CdAlTlTe$_{4}$ [I-4]
functional: LAK
average electron effective mass: 0.36 m0

Pb$_{2}$HfTiO$_{6}$ [R3m]
functional: PBE+U
remark: doubtful
average electron effective mass: 1.23 m0

ZrO$_{2}$ (zirconium(IV) oxide) [C2/m]
functional: PBEsol
average electron effective mass: 2.29 m0

ordered Zn$_{0.5}$Hg$_{0.5}$Br$_{2}$, nanosheet, in-plane ε$_{xx}$ = ε$_{yy}$ = +2.4%
functional: LDA
remark: doubtful
average electron effective mass: 0.44 m0

ordered Sn$_{0.25}$Si$_{0.75}$O$_{2}$ [C2/m], under an applied pressure of 6 GPa
functional: PBEsol
average electron effective mass: 0.39 m0

SnC (tin monocarbide) [P6$_{3}$mc]
functional: r2SCAN
average electron effective mass: 0.09 m0

LiLa$_{4}$AuO$_{8}$ [Cmmm]
functional: PBE
average electron effective mass: 1.27 m0

ordered Al$_{0.5}$Ga$_{0.5}$N [P3m1]
functional: PBEsol
average electron effective mass: 0.22 m0